DFT results

Task: estimate the TASK on r2SCAN+rVV10 geometries result for a polar Pca2_1 Hf0.5Zr0.5O2(001) slab between the (110) faces of two molybdenum electrodes shorted together (8 cation planes thick, ordered alloy, bcc Mo strained to fit the film, abrupt single-domain model, polarization counted from cubic fluorite, with 1/2 N added for each outermost cation at its top interface, polarized toward the top interface) (remark: not checked against measurements).
Answer: change in the top electron barrier on going from the stoichiometric to the off-stoichiometric interface 0.19 eV

Task: estimate the LDA on r2SCAN+rVV10 geometries result for a polar Pca2_1 Hf0.5Zr0.5O2(001) slab between the (110) faces of two tungsten electrodes shorted together (8 cation planes thick, ordered alloy, bcc W strained to fit the film, abrupt single-domain model, polarization counted from cubic fluorite, with Ti in place of all the outermost cations at its top interface, polarized toward the top interface) (remark: not checked against measurements).
Answer: change in the top electron barrier on going from the stoichiometric to the off-stoichiometric interface 0.08 eV

Q: What does RPBE on r2SCAN+rVV10 geometries give for a shorted capacitor of polar (Pca21) Hf0.5Zr0.5O2 (111) between Ru(0001) electrodes (6 cation planes thick, ordered alloy, hcp Ru strained to fit the film, abrupt single-domain model, polarization counted from cubic fluorite, with Al in place of all the outermost cations and 1/2 O removed for each outermost cation at its top interface, polarized toward the top interface) (remark: not checked against measurements)?
A: The change in the top electron barrier on going from the stoichiometric to the off-stoichiometric interface is -0.17 eV.